PBEsol ΔSCF on r2SCAN+rVV10 geometries run on bare Au(111), C atom (in C3H9Si; bonded to 3 H and Si; one of 3 alike) of the adsorbed product of the step SiMe3(NMe2) → SiMe3* + NMe2*, coverage 0.86 per nm² (remark: its lab check passed, but had no case like this; the real surface's full reconstruction is left out; the product may have lower forms) finished: binding energy of the C 1s photoemission line (zero at the Fermi level, calibrated using one measured line) = 283.55 eV
r2SCAN+rVV10 run on hydroxylated m-ZrO2(001) at a bridging OH coverage of 7.5 nm⁻², C atom (in C7H12HfNO; bonded to H, 2 C and Hf; one of 5 alike) of the adsorbed product of the step O-Hf(C5H5)(NMe2)2* + H2O → O-Hf(C5H5)(NMe2)(OH)* + HNMe2 (earlier: HfCp(NMe2)3 binds at O-H and loses NMe2 as HNMe2), adsorption density 0.93 nm⁻² (remark: the product may have lower forms) finished: d(C–H) = 1.08 Å, carbon–carbon bond length = 1.41 Å, d(C–Hf) = 2.56 Å, height above the topmost non-hydrogen atom of the adsorbate-free surface = 3.6 Å
r2SCAN with half a core hole run on amorphous Ga-Zn oxide (Ga:Zn = 1:5), O atom (neighbours Zn at 1.93 Å (which has 4 O), Zn at 1.94 Å (4 O), Zn at 1.95 Å (4 O), Zn at 1.97 Å (4 O)), defect-free, quenched sample 7, 1 eV broadening, energy scale calibrated to ZnO's measured peak (remark: such values missed their lab check; a learned potential made the glass) finished: oxygen K-edge XAS onset (0.25 Mb cross-section threshold) = 532.33 eV, center of gravity of the O K-edge absorption from 528 to 548 eV = 538.93 eV, E_peak (O K-edge XAS, peak 1 of 2) = 537.1 eV, O K-edge absorption peak energy (2nd of 2 peaks) = 539.2 eV
DFT-HSE06 run on trigonal lithium niobate, vanadium replacing Nb (remark: this method missed its lab check on levels) finished: ZPL for capture of a valence-band hole (initial charge state -1) = 3.18 eV, E_rel (h⁺ capture at q = -1) = 1.39 eV, mean energy of the phonons coupled to hole capture by a centre of charge -1 = 76 meV, HR factor S, lower limit (h⁺ capture, charge state -1) = 18.3, crossing-point barrier for nonradiative multiphonon hole capture by the center in charge state -1 = 0.57 eV, emission peak energy for radiative hole capture in charge state -1 = 1.79 eV
ωB97M-V/SMD//B3LYP-D4 run on third intermediate in the aqueous cleavage of the Ge-O bond of Ge(OH)F2-OSiH3 (a cluster model of SiGe's oxide) by OH⁻, 3 further explicit waters, etchant at 1 mol/L, associative path; at this point: adduct finished: Wiberg bond index (WBI) for the Ge-O bond to the departing group = 0.59, IAO net charge q(Ge) of the central atom = 1.75 e, IAO partial charge of the leaving oxygen atom = -1.02 e
RPBE on r2SCAN geometries run on Mo3Si (trimolybdenum silicide) (space group No. 223), Hf_Si (remark: not checked against measurements) finished: dissolution energy of Hf with elemental bulk Hf and Si as reference states = 2.13 eV
DFT-HSE06 run on H interstitial near the Al2O3–Si(001) interface, 0.1 Å into the Si from interface 1, the upper (001) face of Si against Al2O3, bonded to 1 O at charge +1, bonded to 1 Si at charge -1 (remark: one site in one model; this method missed its lab check) finished: isotropic 29Si hyperfine splitting constant of the atom bearing the most spin density, in the 0 charge state = -170.4 MHz
RPBE on rescaled rev-vdW-DF2 geometries run on Sn in place of one Si atom 3.3 Å below the Ni/Si-terminated NiSi(010) surface, axes b < a < c (remark: the same calculation in rev-vdW-DF2 missed its lab check on pure metals) finished: E_f(Sn_Si) with μ_Sn from solid α-Sn and μ_Si from solid Si = 1.29 eV, E_segr from a like site at 5.0 Å depth to this site (negative if exothermic) = -0.12 eV